| crystal | symmetry | case | method | remark | result |
|---|---|---|---|---|---|
| Ge5As3 | Pm-3m | - | PET-OMAD-S (machine-learned potential) | - | volume 19.1 Å3/atom |
| zinc-blende HfC | - | under uniaxial strain of -1.5% in the [001] direction | PET-OMat-S+D3(BJ) (machine-learned potential) | - | volume 15.6 Å3/atom |
| Sn3Ge4Te7 | C2/m | - | HSEsol | doubtful: the step to a band edge, which was taken from another method's bands, may not hold here | calculated band gap 0.38 eV |
| WCrB8 | C2/m | -4.5% biaxial strain in the (100) plane | PBE | - | DOS near E_F (about ±0.2 eV) 0.103 states/eV per atom; strain-induced change in total energy 71.14 meV per atom; average in-plane normal stress (+ tensile, − compressive) -33.46 GPa |